Calculated properties

Crystal  Space group  Functional  Result  measured
RaSiO3  P-1  DFT (r2SCAN)  density 5.80 g/cm^3; decomposition energy (negative if stable) 31 meV per atom; cohesive energy 6.07 eV per atom  -
LiNd$_2$RuO$_6$  No. 14  r²SCAN+rVV10  density 6.91 g/cm^3; decomposition energy (negative if stable) -52 meV per atom  -
Ti$_2$VO$_4$  No. 43  hybrid DFT (HSE06)  density 4.63 g/cm^3  -
SrMn2As2  P-3m1  DFT (r2SCAN)  density 4.97 g/cm^3; cohesive energy 3.73 eV per atom  -
Li6RhIn  Amm2  DFT (r2SCAN)  density 3.31 g/cm^3; decomposition energy (negative if stable) 50 meV per atom; density of states at the Fermi energy 0.42 per eV per atom  -
SrFeTi(PO$_4$)$_3$  No. 161  r²SCAN+U  density 3.34 g/cm^3; decomposition energy (negative if stable) 4 meV per atom  -
Sr$_6$Ni  No. 62  DFT-PBEsol  density 3.08 g/cm^3; decomposition energy (negative if stable) 1 meV per atom; density of states at the Fermi energy 0.71 per eV per atom  -
rock-salt LaS  Fm-3m  r²SCAN+rVV10  density 5.62 g/cm^3; cohesive energy 6.10 eV per atom; density of states at the Fermi energy 0.575 per eV per atom  density 5.75 g/cm³ (293 K), cohesive energy 281 kcal/mol, or 6.093 eV per atom (298 K)
NbVCl$_6$  No. 162  r²SCAN+U+rVV10  density 3.02 g/cm^3; decomposition energy (negative if stable) 41 meV per atom  -
Ho$_3$Ni$_2$Si$_3$  No. 63  DFT (r2SCAN)  density 8.12 g/cm^3; decomposition energy (negative if stable) -5 meV per atom; density of states at the Fermi energy 0.31 per eV per atom  -
Nd$_3$CoP$_2$  No. 62  DFT (r2SCAN)  density 6.86 g/cm^3; decomposition energy (negative if stable) 104 meV per atom; density of states at the Fermi energy 0.39 per eV per atom  -
Ti$_4$O$_3$N  No. 221  DFT (r2SCAN)  density 5.44 g/cm^3; decomposition energy (negative if stable) 206 meV per atom; cohesive energy 6.38 eV per atom; density of states at the Fermi energy 0.58 per eV per atom  -